When SnTa2O6 [C2/c] (element: O) is calculated with r²SCAN, with a core hole, the average O 1s core-electron binding energy (CEBE) in the core-hole approach is 529.29 eV and the range of O 1s core-level binding energies across sites is 0.23 eV.